{"compound": "oxygen vacancy near the a-Al2O3/a-In3GaZn2O8 interface", "system": "2.3 Å into the amorphous In3GaZn2O8 from interface 1, at a site bonded to 2 Ga + 1 Zn", "method": "HISS", "remark": "one site in one model; shallow levels aren't counted; includes a wider rearrangement of the stack; a lower structure may be missing", "most stable charge state over the full EF range of the a-In3GaZn2O8 bandgap [e]": 2}
{"compound": "oxygen vacancy with incorporated fluorine near the interface between amorphous HfO2 and the amorphous In3GaZn2O8 beneath it", "system": "0.5 Å into the amorphous In3GaZn2O8 from interface 1", "method": "HSE06", "remark": "one site in one model; shallow levels aren't counted", "most stable charge state over the full EF range of the a-In3GaZn2O8 bandgap [e]": 1}